{"formula": "In7N2P5", "sg": "Cm, No. 8", "xc": "PBE+D3", "calculated gap between filled and empty levels [eV]": 0.000}